First-principles data

1. zinc-blende ZnS, Cu_Zn-V_Zn, lowest-energy state along the hop path: HSE (remark: the pair may not be bound; not checked against measurements) lowest principal value of the elastic dipole tensor for q = -3, EF = E_VBM (positive = expansive) -3.7 eV, intermediate principal value of the elastic dipole tensor (positive = expansive) for charge state -3, Fermi level at the VBM -3.7 eV, largest principal value of the elastic dipole tensor in charge state -3 with the Fermi level at the VBM (positive for lattice expansion) -3.6 eV
2. reaction Rh(CH2CHCH2)(CO)2* → Rh(CO)2* + CH2CHCH2* on Si-terminated MnP-type RhSi(011) (axes b < a < c) precovered with 7.6 Cl per nm², supercell area of 1.58 nm²: RPBE//rev-vdW-DF2 (remark: the layer rearranges into a higher form than its reference, and a lower one may exist; the barrier may be too high, as the path starts above the reactants' lowest state; the reactant is unbound in this method, so this means little) barrier height from the adsorbed reactant to the transition state 0.36 eV